First-principles data

ωB97M-V//ωB97X-D3(BJ) run on gas-phase silylation ScCp2Cl + Si2H6 → Sc(SiH3)Cp2 + SiH3Cl (remark: not checked against measurements; the saddle lies below the separated products) finished: activation enthalpy ΔH‡ at 298 K for the singlet pathway from isolated reactants = 99.4 kJ mol⁻¹
optB86b-vdW on r2SCAN geometries run on RhAl in Pm-3m, No. 221, Na at the Al position (Na_Al), element-rich limits at μ_i = μ_i(pure element) or where a vacancy formation energy reaches zero, other compounds neglected (remark: not checked against measurements) finished: Na impurity formation energy in the Rh-rich limit, referenced to bulk Na = 0.16 eV, Na impurity formation energy in the Al-rich limit, referenced to bulk Na = 1.89 eV
CCSD(T)//ωB97X-D3(BJ) run on reaction WCl4(NH2)(g) → WCl3(NH2)(g) + Cl(g) (remark: not checked against measurements) finished: bond strength (BDE, 0 K) = 3.34 eV
RPBE//rev-vdW-DF2 run on reaction Ti(CH3)Cl3(g) + Si2H6(g) → TiSi2(s) + H2(g) + CH4(g) + 3 HCl(g) (remark: this method missed its lab check, putting depositions too far uphill) finished: reaction energy (electronic) = 1.14 eV, Gibbs free energy change at 200 °C for gaseous reactants and products each at 1 bar = -0.30 eV, Gibbs free energy change at 300 °C for gaseous reactants and products each at 1 bar = -0.60 eV, Gibbs free energy change at 400 °C for gaseous reactants and products each at 1 bar = -0.89 eV
r2SCAN + defect scattering theory run on Cu in Fm-3m, No. 225, N–vacancy complex (N_i–V_Cu) finished: dilute-limit defect resistivity per at.% = 9.84 μΩ cm per at.%
HSE run on 3C-SiC in F-43m, Mg on Si's site, net spin 2 μB at charge 0 and 1 μB at charge -1 (remark: such values missed their lab check) finished: full width at half maximum of the emission band at 0 K for electron capture at charge 0 = 0.42 eV, emission FWHM at 0 K for hole capture in charge state -1 = 0.34 eV
optB88-vdW//rev-vdW-DF2 run on CH3F(ads) → CH3(ads) + F(ads) on Al-terminated NiAl(100) (remark: not checked against measurements) finished: reaction energy for separately adsorbed reactants and products = -3.21 eV
r²SCAN run on CuBe in Pm-3m, No. 221, under uniaxial tension along [111], all other stress components relaxed (remark: past the first instability in r2SCAN) finished: elastic strain energy per atom under a tensile strain of 12.5% = 104.0 meV atom⁻¹, elastic strain energy per atom under a tensile strain of 15% = 139.4 meV atom⁻¹, elastic strain energy per atom under a tensile strain of 17.5% = 176.7 meV atom⁻¹, elastic strain energy per atom under a tensile strain of 20% = 215.1 meV atom⁻¹, elastic strain energy per atom under a tensile strain of 22.5% = 253.5 meV atom⁻¹, elastic strain energy per atom under a tensile strain of 25% = 292.1 meV atom⁻¹
r2SCAN with semicore states run on amorphous oxide of In and Ga in the atomic ratio 1:2, Ga atom (bonded to 4 O at 1.86 to 1.91 Å), quenched sample no. 7, free of defects (remark: such values missed their lab check; a learned potential made the glass; the sign means little, as η is near 1) finished: ⁷¹Ga quadrupole coupling C_Q (eQV_zz/h) = 17.7 MHz
r2SCAN on HSE06 geometries run on baddeleyite-type HfO2, Sr–Ta complex (Sr_Hf–Ta_Hf), charge -2, spin 1/2, about C1 symmetry, nucleus: O with 1 Hf at 1.98 Å, 1 Ta at 2.00 Å and 1 Sr at 2.43 Å, 2.0 Å from the atom with the most spin (remark: the sign means little, as η is near 1) finished: nuclear quadrupole coupling constant of ¹⁷O = -1.91 MHz
LAK on r2SCAN geometries run on amorphous oxide of In and Zn in the atomic ratio 5:1, In atom (bonded to 5 O; to 6 O without the defect; 2.44 Å from the defect) at an O vacancy (charge 0; the missing O was bonded to 3 In; nearest metals In at 2.3 Å, In at 2.3 Å, In at 2.4 Å, In at 2.8 Å and In at 3.2 Å) (remark: such values missed their lab check, which had only other elements; a learned potential made the glass) finished: ¹¹⁵In nuclear quadrupole coupling constant (C_Q) = 233 MHz
r²SCAN run on GaAs(100)-(2×2), ending in As-S pairs, recoil ejection of Ga from the surface, Ga launched straight out along the surface normal, 3×Ga-As + 1×Ga-S bonds, 1.50 Å under the highest atom, A = 1.28 nm², T = 0 K finished: mean length of its Ga–As bonds with the surface prior to the kick = 2.48 Å, interatomic distance in the Ga–S bond to the surface before momentum transfer = 2.44 Å, initial Bader charge of the Ga recoil atom = 0.77 e, average Bader charge on the bonded As neighbours prior to recoil = -0.51 e, average Bader charge on the bonded S neighbours prior to recoil = -0.76 e